Compound, Symmetry, Case, Theory, Remark, Result
Mo/N-terminated β-Mo2N(001) with adsorbed Mo(NH)(CO)4, -, -, r2SCAN+rVV10//rev-vdW-DF2, "the same calculation in rev-vdW-DF2 missed its lab check; some starts fell apart, so it may be short-lived", "formation energy (against Mo(s), CH4(g), H2O(g), NH3(g) and H2(g)) 4.84 eV"
anatase-type TiO2, -, "pseudomorphic (001) layer, biaxial strain ε∥ = -0.5%, I41/amd, indexed on the ideal anatase cell with b ≥ a, one domain, constant-strain conditions at 0 K", DFT-LDA, the same calculation in r2SCAN+rVV10 missed its lab check, permittivity between fields of ±1 MV/cm (normal to the film) 27.5; polarization induced by 1 MV/cm (normal to the film) 2.35 μC/cm²; energy density stored at 1 MV/cm (normal to the film) 1.18 J/cm³
wurtzite GaN, "P6_3mc, No. 186", "Na_Ga defect, charge 0, spin 1, about Cs symmetry, nucleus: Ga with 4 N at 1.93 to 1.94 Å, 1.94 Å from the atom with the most spin, mean of 2 alike, the lower in isotropic coupling's size of 2 such", HSE06 hybrid DFT, the isotropic part lacks core polarization, isotropic ⁶⁹Ga hyperfine coupling a -48.8 MHz; axial ⁶⁹Ga hyperfine coupling b (A∥ = a + 2b) 0.45 MHz
"near-interface Ga dangling bond backed by three N, SiO2 on the polar faces of GaN", -, "0.7 Å into the GaN from interface 1, the Ga face, (0001), of GaN against SiO2, total charge 0, reaction: among the atoms of Ga• + HCl, a step that breaks O-H and forms Ga-Cl", LC-ωPBE + transition-state theory with a kT/h prefactor, one path at one site in one model; a more direct path may be much lower; an end point may not be fully relaxed; no saddle lies above both ends; not checked against measurements, log10 of the zero-point-corrected forward rate per second (at 125 °C) 2.8; log10 of the zero-point-corrected forward rate per second (at 400 °C) 7.2
the reaction C2* → 2 C* on Co(0001), -, -, harmonic transition-state theory on r2SCAN+rVV10//rev-vdW-DF2, the same calculation in rev-vdW-DF2 missed its lab check on barriers; its magnetic state may differ from rev-vdW-DF2's, "log10 of the forward rate constant in s⁻¹ (200 °C) -9.4; log10 of the forward rate constant in s⁻¹ (300 °C) -5.5; log10 of the forward rate constant in s⁻¹ (400 °C) -2.7; log10 of the backward rate constant in s⁻¹ (300 °C, per site at unit coverages) 5.9"
Al(C2H5)3Cl* → Al(C2H5)3* + Cl* on Al/Rh-terminated RhAl(110), -, -, harmonic transition-state theory on r2SCAN+rVV10//rev-vdW-DF2, "the same calculation in rev-vdW-DF2 missed its lab check on barriers; the barrier may be too low, as DFT didn't follow the whole path", "log10 of the forward rate constant in s⁻¹ (200 °C) 9.7; log10 of the forward rate constant in s⁻¹ (300 °C) 10.3; log10 of the forward rate constant in s⁻¹ (400 °C) 10.7; log10 of the backward rate constant in s⁻¹ (300 °C, per site at unit coverages) 4.5"
OH-terminated amorphous Al2O3 (7.2 OH nm⁻²), -, "reaction OH* + PhCOOH → C7H5O2* + H2O (PhCOOH = benzoic acid), lateral cell area: 1.11 nm²", ωB97M-V//r2SCAN+rVV10, not checked against measurements; one patch of a glass that a learned potential made; other bonds change too; the slab has a lower form, reaction energy (from the separated reactants to the separated products) -0.87 eV; desorption energy of the gaseous product 0.34 eV
an isolated pair of neutral Hf and Pt atoms, -, "lowest electronic state found, relative to the separate atoms", scalar-relativistic LDA, not checked against measurements, interaction energy (1 Å apart) 278.2 eV
amorphous In-Ga-Zn oxide (In:Ga:Zn = 1:1:2), -, "18 Ga atoms, defect-free, quenched sample 1", r2SCAN meta-GGA, not checked against measurements; a learned potential made the glass, standard deviation over atoms of the initial-state Ga 1s shift 0.23 eV; lowest initial-state Ga 1s binding-energy shift (relative to their mean) -0.34 eV; highest initial-state Ga 1s binding-energy shift (relative to their mean) 0.62 eV
Si(CH3)2(N(C(CH3)(NCH3))(CH3)) on Ir(111), -, -, RPBE//rev-vdW-DF2, the same calculation in rev-vdW-DF2 missed its lab check, "formation energy (against CH4(g), NH3(g), SiH4(g) and H2(g)) 5.16 eV"
Mo(110) (clean surface), -, "reaction [C6H5N]H* + SiH3(NiPr2) → [C6H5N]SiH3* + HNiPr2 (SiH3(NiPr2) = (diisopropylamino)silane) at a full inhibitor layer of aniline (bound by aniline → C6H6N* + ½ H2; 2.6 per nm²), lateral cell area: 1.54 nm²", optB88-vdW//r2SCAN+rVV10, not checked against measurements; an unconfirmed saddle, transition-state energy (relative to the separated reactants) 0.99 eV; activation barrier (from the adsorbed state) 1.72 eV
amorphous In-Ga oxide (In:Ga = 1:2), -, "Ga atom (bonded to 4 O; 3.91 Å from the defect) at interstitial H (charge -1; as H on metal; nearest metals In at 1.9 Å, In at 1.9 Å, Ga at 2.7 Å, Ga at 2.8 Å and Ga at 3.3 Å)", r2SCAN meta-GGA, such values missed their lab check; a learned potential made the glass; usually not the lowest form at this charge, quadrupole coupling C_Q of ⁷¹Ga 13.5 MHz; field-gradient asymmetry η 0.43
the gas-phase dissociative ionization e⁻ + SrCp → Sr + Cp⁺ + 2 e⁻, -, -, ωB97M-V//ωB97X-D3(BJ), not checked against measurements, thermochemical threshold energy at 0 K 11.18 eV
gaseous Mo(N(SiH3)2)Cl4, -, -, ωB97M-V//ωB97X-D3(BJ), -, ground-state spin multiplicity 2
the reaction BO* → B* + O* on Si-terminated tetragonal MoSi2(112), -, -, harmonic transition-state theory on rev-vdW-DF2, "this method missed its lab check on barriers; the surface itself rearranges; an adsorbed atom has sunk below the surface; a lower path, on which other bonds change too, may exist", "log10 of the backward rate constant in s⁻¹ (300 °C, per site at unit coverages) 0.1"
an adlayer of acac on Al/Co-terminated CoAl(110), -, "1.6 nm² cell, acac: acetylacetonate", r2SCAN+rVV10//rev-vdW-DF2, not checked against measurements; the energy of spin polarization is rev-vdW-DF2's; the slab's lower magnetic state isn't used, "mean formation energy per adsorbate (3.1 per nm², against CH4(g), H2O(g) and H2(g)) 4.28 eV"
gas-phase reaction Al(CH3CH(CH3)O)(CH3)2 + SiH3NHSiH3 → Al(CH3CH(CH3)O)(N(SiH3)2)(CH3) + CH4, -, second reactant: a molecular model of an imide bridge; surface modeled: silicon nitride, ωB97X-D3(BJ), -, "activation entropy at 298 K and 1 bar (from separated reactants, singlet path) -215.4 J/(mol K); zero-point contribution to the activation enthalpy (from separated reactants, singlet path) -2.0 kJ/mol"
amorphous InGaZnO_x (In/Ga/Zn molar ratio 3/1/2), -, "H atom (neighbours In at 1.77 Å (which has 4 O); nearest O at 2.59 and 2.68 Å) at an O vacancy holding one H (charge -1; as H on metal; the missing O was bonded to 2 In and 1 Ga; nearest metals In at 2.0 Å, In at 2.3 Å, Ga at 2.4 Å, Ga at 3.0 Å and Zn at 3.5 Å)", HSE06 on r2SCAN geometries, "such values missed their lab check, which had only other elements; a learned potential made the glass; metals trap two of the electrons, and in HSE06 such forms are almost never as stable as charge +1", quadrupole coupling C_Q of ²H 0.057 MHz; field-gradient asymmetry η 0.22
gaseous SiH3(CH2tBu), -, name: (neopentyl)silane, B2GP-PLYP-D3(BJ)//ωB97X-D3(BJ), not checked against measurements, vertical ionization energy 10.39 eV; adiabatic ionization energy 9.38 eV
product complex for the gas-phase ligand-exchange reaction HfI4 + Si2H6 → HfHI3 + SiH3SiH2I, -, spin multiplicity 1, ωB97X-D3(BJ), -, Hf-I distance (bond that the reaction breaks) 4.85 Å; Hf-I Mayer bond order (bond that the reaction breaks) 0.03; Si-H distance (bond that the reaction breaks) 2.23 Å; Si-H Mayer bond order (bond that the reaction breaks) 0.13; Hf-H distance (bond that the reaction forms) 1.87 Å; Hf-H Mayer bond order (bond that the reaction forms) 0.78
second intermediate in the aqueous cleavage of the Si-N bond of Si(NH2)2-NH in the ring Si(NH2)2NH(SiH2NH) (a cluster model of silicon nitride) by acid hydrolysis with H3O⁺, -, "3 further explicit waters, etchant at 1 mol/L, associative path; at this point: adduct", B3LYP-D4/C-PCM, -, Si-N distance (bond to the leaving group) 1.861 Å; Si-O distance (new bond) 1.712 Å; angle between the new bond and the bond to the leaving group 97 degrees
"Si(110), with one F on each top Si atom", -, "etch step (*Si)SiF3 → *SiF + SiF2(g) (SiF2 leaving; once the site has reacted with 2 F2), 1.25 nm² cell", HSE06-D3(BJ)//r2SCAN+rVV10, not checked against measurements; may include the relief of strain in an etched pit, "reaction energy (to the adsorbed products, before desorption) 0.93 eV"
cleavage of the Si–N bond of the silicon nitride cluster model Si(NH2)3-N(SiH3)2 by NH3 in aqueous solution, -, "3 additional explicit H₂O, etchant at 1 mol L⁻¹, associative reaction path", PBE0-D3(BJ)/SMD//B3LYP-D4, this method missed its lab check; the change with temperature is unreliable; ωB97M-V's Si-N barriers are far below those from measured etch rates, "log10 of the Eyring rate per bond in s⁻¹ (80 °C, 1 mol/L of etchant) -5.6"
Al surface vacancy on Al/Sc-terminated L1_2-Al3Sc(211), -, ideal surface with the energetically preferred termination, PBEsol + transition-state theory with r2SCAN vibrations, the same calculation in r2SCAN missed its lab check on pure metals' adatoms; a lower path may exist, "log10 of the defect's own diffusion coefficient in cm²/s at 300 °C (across [01-1]) -21.2; log10 of the surface mass-transport diffusivity δD in cm³/s at 100 °C (across [01-1], stoichiometric crystal) -50.0; log10 of the surface mass-transport diffusivity δD in cm³/s at 300 °C (across [01-1], stoichiometric crystal) -35.3; log10 of the surface mass-transport diffusivity δD in cm³/s at 400 °C (across [01-1], stoichiometric crystal) -31.2"